Calculated properties

Q: What does r²SCAN give for Y$_2$AgGa$_9$ (P4/mmm)?
A: The average atomic basin volume of yttrium from Bader analysis is 15.5 Å3, the average atomic basin volume of silver from Bader analysis is 18.2 Å3 and the average atomic basin volume of gallium from Bader analysis is 19.4 Å3.